Computed values

In1 Zn3 (1 1 0) surface [Cmcm, orthorhombic], thickness t = 9.7 Å / HSE06 / calculated band gap 0.00 eV
ordered GaSb0.875P0.125 [P3m1, trigonal] / BEEF-vdW / volume 29.3 Å³ per atom
Hf1 Mg2 O4 (1 1 0) surface [C2/m, monoclinic], thickness t = 12.6 Å / r²SCAN / ionization potential 5.83 eV
ordered Mg0.4Cd0.4Zn0.2Te [I-4m2, tetragonal] / r²SCAN / lattice constant a 4.541 Å / lattice constant c 32.29 Å
Ag1 Al3 (0 0 1) surface [Pmmn, orthorhombic], thickness t = 11.1 Å / PBEsol / work function 4.25 eV
ordered CuCNTe0.25Se0.25S0.5 [Cm, monoclinic] / r²SCAN+SOC / hole mass (harmonic mean over directions) 0.573 m_e
ordered In0.4Al0.6P0.6Sb0.4 [R3m, rhombohedral] / PBEsol / energy of formation -0.20 eV per atom
Ge2 Ir1 Ni3 [Pmc21, orthorhombic], gallium at the germanium position (next to 4 Ir and 5 Ni), 1 out of 8 / PBEsol / substitution energy -0.11 eV
As2 Ga1 Pd7 [I4/mmm, tetragonal] / r²SCAN / density of states within about 0.4 eV of the Fermi level 0.363 states/eV per atom
Ba5 Ca1, film with its surfaces parallel to the (10-10) planes, thickness ≈ 13 Å, indexed as {11-20} in the underlying hexagonal cell, Mg substituted for the outermost Ba / PBEsol / calculated band gap 0.00 eV
ordered Hf0.5Ti0.5Ge2 (1 1 0) surface [C2/m, monoclinic], thickness t = 8.9 Å / HSEsol / calculated band gap 0.00 eV
Ag1 As3 Ge2 [Cc, monoclinic] / r²SCAN / energy of formation 0.01 eV per atom